MgFeGe2O6 [C2/c]; r2SCAN, contact part; Fermi contact field at the iron nucleus 26.5 T